We ran PBEsol on Ir3Sn4 (C2/m) (under uniaxial strain of -3.6% in the [100] direction, other dimensions fixed) and found that its electronic DOS in a window of about ±0.2 eV centered on the Fermi energy is 0.529 states/eV per atom, its E_strained − E_unstrained is 17.69 meV/atom and its uniaxial stress σ (positive in tension) is -8.315 GPa. We ran r2SCAN+rVV10 on AlOSc3 (Pm-3m) and found that its electronic DOS in a window of about ±0.2 eV centered on the Fermi energy is 0.662 states/eV per atom. When Ge2NiPd (P21/m) (under uniaxial strain of -2.4% in the [001] direction) is calculated with HISS, the electronic DOS in a window of about ±0.2 eV centered on the Fermi energy is 0.223 states/eV per atom. We ran PBEsol on B2Fe5Hf (Immm) and found that its electronic DOS in a window of about ±0.2 eV centered on the Fermi energy is 0.660 states/eV per atom, its DOS spin polarization near E_F is -25.36 % and its largest atomic spin magnetic moment is 1.874 μ_B. We ran PBEsol on AuC2GeMo4 (P-6m2) (under uniaxial strain of -1.6% in the [11-20] direction) and found that its electronic DOS in a window of about ±0.2 eV centered on the Fermi energy is 0.588 states/eV per atom, its E_strained − E_unstrained is 2.759 meV/atom and its uniaxial stress σ (positive in tension) is -4.080 GPa. When PdRuSb (F-43m) is calculated with WC, the electronic DOS in a window of about ±0.2 eV centered on the Fermi energy is 0.611 states/eV per atom and the Fermi-surface average of v_F is 4.933 10⁵ m/s. When SrPdSb (P63/mmc) is calculated with PBEsol+SOC, the electronic DOS in a window of about ±0.2 eV centered on the Fermi energy is 0.887 states/eV per atom. We ran LDA on CPb3Si (Cm) and found that its electronic DOS in a window of about ±0.2 eV centered on the Fermi energy is 0.260 states/eV per atom.